First-principles data

Cl at the asymmetric 52.2° grain boundary (3 -4 0)/(2 -11 10) (Σ75) in fcc Cu, lowest arrangement found, 8.34 solute atoms per nm²
functional: RPBE
remark: not checked against measurements; the solute changed the boundary's structure
segregation energy from its most stable site in bulk Cu (negative if bound) (mean per solute atom): -2.07 eV